First-principles data

With TASK, we obtain for substitutional N on an O site near the amorphous Al₂O₃/amorphous InGaZn₄O₇ interface (6.4 Å into the amorphous InGaZn4O7 from interface 1, at a site bonded to 1 Ga + 1 In + 2 Zn) (remark: one site in one model; a metastable level in HSE06; the glass itself may hold the carrier; includes a wider rearrangement of the stack; not converged with the cell's size; the same calculation in HSE06 missed its lab check) an ε(+3/+2) − E_VBM, a-InGaZn₄O₇ of 0.65 eV.